DFT results

With r2SCAN on r2SCAN+rVV10 geometries, we obtain for a C atom (in C8H11O2Si; bonded to 2 C and Si) of the adsorbed product of the step O-H* + SiPh(OMe)3 → O-SiPh(OMe)2* + MeOH on a-SiO2 (4.1 OH/nm²) (θ = 0.69 nm⁻²) (remark: one small patch, and a learned potential made the glass; the surface is metastable, as it has a lower form; the product may have lower forms) a ground-state partial charge on C from Bader analysis of -0.76 e, a Q_Bader of C (final state, incl. core-hole charge) of -1.52 e and a core-hole-induced increase in the adsorbate's Bader electron count (overestimates CT) of 0.08.